| compound | symmetry | system | theory | volume per atom [Å³/atom] |
|---|---|---|---|---|
| Y2InSe | #166 | - | r2SCAN+SOC | 26.6 |
| SnBr2 | #12 | - | BEEF-vdW | 35.4 |
| SrZn3Ga | #107 | - | PET-OMat-S (machine-learned potential) | 20.9 |
| ZnN6 | P21/c | - | r2SCAN+rVV10 | 13.3 |
| A15 Mo3Sn | Pm-3n | -1.6% biaxial strain in the (110) plane | r2SCAN | 16.2 |
| Ti10CdIn | C2/m | - | PBEsol | 17.2 |
| ordered AlP0.6Sb0.4 | #119 | - | r2SCAN+D4 | 23.6 |
| AlB3N3P | #160 | - | HSE12s | 8.4 |
| Mg4SnSe2Te3 | #160 | - | PET-OMAD-S (machine-learned potential) | 24.5 |
| Rb2HfBr6 | #87 | - | LDA | 30.4 |
| AlInPSb | #8 | - | PBEsol | 26.7 |
| CdSbP | I212121 | - | SevenNet-l3i5 (machine-learned potential) | 27.6 |
| AgCuAlGaTe4 | #82 | - | optB88-vdW | 29.7 |
| PbSi3 | #42 | - | PBEsol | 25.6 |
| La2ZrScGe2 | Immm | at 2 GPa | HSE06 | 25.1 |
| SrPb2Bi | P4/mmm | -0.8% biaxial strain in the (110) plane | vdW-DF-C09 | 30.6 |
| MgYAu2Ga2 | #164 | - | HSE06 | 19.4 |
| HfPtCu4 | #216 | - | r2SCAN | 13.2 |
| ordered Sn0.2Ge0.8 | #160 | at 6 gigapascals | PBEsol | 23.2 |
| TaRhAu2 | #123 | - | r2SCAN+rVV10+SOC | 16.1 |
| Cs3K2AuSb2 | R-3m | - | PET-OMAD-S (machine-learned potential) | 39.4 |
| HfRuI2Br4 | #12 | - | rVV10 | 31.3 |
| Cd5S2Se3 | I-4m2 | - | r2SCAN | 27.4 |
| Sr2ZnO3 | Pnma | - | MACE-MPA-0+D3(BJ) (machine-learned potential) | 14.7 |